[PBEsol+DMFT] H4Pb2CuO4Br2 [P4mm, no. 99], on the lattice of H4Pb2CuO4Cl2: largest lasting moment of a d shell in the paramagnet = 0.867 μB, largest instantaneous moment of a d shell = 0.941 μB